First-principles data

According to GGA-PBEsol, Sc2SeS in #160 (remark: without LO-TO splitting) has a maximum zone-center phonon frequency (no LO-TO splitting) of 358 cm^-1.

According to SevenNet-l3i5 (machine-learned potential), Au5Ag4In2 in #55 (remark: without LO-TO splitting) has a maximum zone-center phonon frequency (no LO-TO splitting) of 152 cm^-1.

At the GGA-PBEsol level, Co2PdSi2 in #127 (remark: without LO-TO splitting) shows a maximum zone-center phonon frequency (no LO-TO splitting) of 427 cm^-1.

At the GGA-PBEsol level, Nb4SbSe8 in #216 (remark: without LO-TO splitting) shows a maximum zone-center phonon frequency (no LO-TO splitting) of 290 cm^-1.

According to rVV10, InBiS in #12 (remark: without LO-TO splitting) has a maximum zone-center phonon frequency (no LO-TO splitting) of 238 cm^-1.

According to PET-MAD-S 1.6 (machine-learned potential), VTaC2 in #12 (remark: without LO-TO splitting) has a maximum zone-center phonon frequency (no LO-TO splitting) of 710 cm^-1.

At the PET-OMat-S (machine-learned potential) level, V4CuTe8 in #216 (remark: without LO-TO splitting) shows a maximum zone-center phonon frequency (no LO-TO splitting) of 266 cm^-1.

At the GGA-PBEsol level, Ni2AgCuAl6 in #156 (remark: without LO-TO splitting) shows a maximum zone-center phonon frequency (no LO-TO splitting) of 381 cm^-1.